Calculated properties

the first transition state in the aqueous cleavage of the Si-F bond of Si(OSiH3)3-F (a cluster model of fluorinated SiO2) by acid hydrolysis with H3O⁺ (3 further explicit waters, etchant at 1 mol/L, associative path; at this point: Si-O forms) was studied in ωB97M-V/SMD//B3LYP-D4, where its Si-F Wiberg bond order (bond to the leaving group) equals 0.56, its intrinsic atomic orbital charge on the central Si equals 1.95 e, its intrinsic atomic orbital charge on the leaving F equals -0.60 e and its Si-O Wiberg bond order (forming bond) equals 0.19. Within ωB97M-V/SMD//B3LYP-D4, the intermediate in the aqueous cleavage of the Si-F bond of Si(OH)2F-F by water (helped by HF) (3 further explicit waters, etchant at 1 mol/L, associative path; at this point: adduct) is found to have a Si-F Wiberg bond order (bond to the leaving group) of 0.53, an intrinsic atomic orbital charge on the central Si of 1.99 e and an intrinsic atomic orbital charge on the leaving F of -0.64 e. Within ωB97M-V/SMD//B3LYP-D4, the third transition state in the aqueous cleavage of the Si-F bond of Si(OH)F2-F by acid hydrolysis with H3O⁺ (3 further explicit waters, etchant at 1 mol/L, associative path; at this point: Si-F breaks and H transfer) is found to have a Si-F Wiberg bond order (bond to the leaving group) of 0.19, an intrinsic atomic orbital charge on the central Si of 2.04 e and an intrinsic atomic orbital charge on the leaving F of -0.59 e. the intermediate in the aqueous cleavage of the Si-F bond of SiH(SiH3)2-F (a cluster model of silicon after a halogen's etch) by OH⁻ (3 further explicit waters, etchant at 1 mol/L, associative path; at this point: adduct) was studied in ωB97M-V/SMD//B3LYP-D4, where its Si-F Wiberg bond order (bond to the leaving group) equals 0.32, its intrinsic atomic orbital charge on the central Si equals 0.75 e, its intrinsic atomic orbital charge on the leaving F equals -0.67 e and its Si-O Wiberg bond order (new bond) equals 0.52.